DFT results

Crystal; System; Theory; Remark; Energy referenced to the polar Pca21 film [meV per formula unit]
cerium-doped HfO2, antipolar orthorhombic phase (Pbca), dopant concentration 6.25% of cation sites; clamped to the polar phase's (111) plane at -2% biaxial strain, in its own lowest orientation, one quasi-random Hf30Ce2O64 cell; r²SCAN; not checked against measurements; -13.0
polar Pca2₁ phase of HfO2 with 6.25 cat.% Al and compensating vacancies on 1.56% of O sites; clamped to the polar phase's (001) plane at -1% biaxial strain, in its own lowest orientation, one quasi-random Hf30Al2O63 cell; DFT-LDA; not checked against measurements; 0.0
non-polar orthorhombic HfO2 (space group Pbcn); clamped to the polar phase's (101) plane at +1% biaxial strain, in its own lowest orientation; r²SCAN+rVV10; not checked against measurements; 76.4
Gd-substituted Pbca Hf0.5Zr0.5O2 (antipolar orthorhombic), Gd/(all cations) = 6.25%, compensating O vacancy site fraction = 1.56%; clamped to the polar phase's (001) plane at 0% biaxial strain, in its own lowest orientation, one quasi-random Hf15Zr15Gd2O63 cell; r²SCAN+rVV10; not checked against measurements; -10.7
P21/c HfO2 with 3.12% of the cations replaced by Ba, charge-balanced by O vacancies at 1.56% site concentration; clamped to the polar phase's (111) plane at +1% biaxial strain, in its own lowest orientation, one quasi-random Hf31BaO63 cell; DFT-LDA; not checked against measurements; 25.4
antipolar Hf0.5Zr0.5O2, orthorhombic, SG 61 (Pbca); clamped to the polar phase's (111) plane at -3% biaxial strain, in its own lowest orientation, one quasi-random Hf16Zr16O64 cell; r²SCAN+rVV10; not checked against measurements; -26.4
cerium-doped Hf0.5Zr0.5O2, antipolar orthorhombic phase (Pbca), dopant concentration 6.25% of cation sites; clamped to the polar phase's (001) plane at -1% biaxial strain, in its own lowest orientation, one quasi-random Hf15Zr15Ce2O64 cell; GGA-PBEsol; not checked against measurements; -14.5
tetragonal (P42/nmc) ZrO2:Y with Y at a cation-site fraction of 6.25% and compensating V_O at an O-site fraction of 1.56%; clamped to the polar phase's (111) plane at 0% biaxial strain, in its own lowest orientation, one quasi-random Zr30Y2O63 cell; GGA-PBEsol; the same calculation in r2SCAN+rVV10 missed its lab check; 0.0